Simulation summary

Crystal	System	Theory	Remark	Ti-Si bond length (min) [Å]	max. Ti-Si bond distance [Å]	Surface–adsorbate Ti–Cl bond length [Å]
clean (001) face of TiSi2 in the C54 structure	surface Ti atom (bonded to 8 Si, and to Cl of the adsorbate; level with the adsorbate-free surface's top heavy atom; one of 3 alike) beside intact adsorbed Si2Cl6, adsorbed at an areal density of 0.64/nm²	r2SCAN+rVV10	the thin slab distorts; the surface is metastable, as it has a lower form; partly dissociated, with a bond stretched by over 18%; at best metastable, as a reacted form is lower; a bond of the surface opens	2.60	2.84	2.64